Simulation summary

monoclinic MnFe₂S₄ (Pc) by hybrid DFT (HSE06) => theoretical energy gap 2.28 eV
Sc3Os2Si3 (Cmcm) by DFT (r2SCAN) => theoretical energy gap 0.00 eV
tetragonal LiAuCl₂ (P4₂/mbc) by r²SCANh => theoretical energy gap 3.05 eV
triclinic KReI₆ (P1̄) by r²SCAN+rVV10 => theoretical energy gap 0.00 eV
orthorhombic Li₂CrO₃ (Immm) by hybrid DFT (HSE06) => theoretical energy gap 1.02 eV
orthorhombic ScPtCu (Cmcm) by DFT (r2SCAN) => theoretical energy gap 0.00 eV
hexagonal NbFeGe (P6̄2m) by DFT-PBE => theoretical energy gap 0.00 eV
monoclinic (HNO₃)₂(Cl₂) (P2₁/c) by r²SCAN+D4 => theoretical energy gap 3.09 eV
KMn2FeS4 (C2/m) by DFT (r2SCAN) => theoretical energy gap 1.17 eV
rhombohedral TlBiTe₂ (R3̄m) by hybrid DFT (HSE06) => theoretical energy gap 0.67 eV
KCu2P (R-3m) by hybrid DFT (HSE06) => theoretical energy gap 2.06 eV
LiCdI3 (P-3m1) by DD-r²SCANH with spin-orbit coupling => theoretical energy gap 2.78 eV
monoclinic CdFe₂F₆ (C2/c) by hybrid DFT (HSE06) => theoretical energy gap 2.76 eV
orthorhombic Li₂SrTiO₄ (Ama2) by hybrid DFT (HSE06) => theoretical energy gap 6.10 eV
hexagonal Zr₃Ti₂CSb₃ (P6₃/mcm) by DFT (r2SCAN) => theoretical energy gap 0.00 eV
monoclinic Zn₃Sn₂ON₄ (Cc) by hybrid DFT (HSE06) => theoretical energy gap 1.26 eV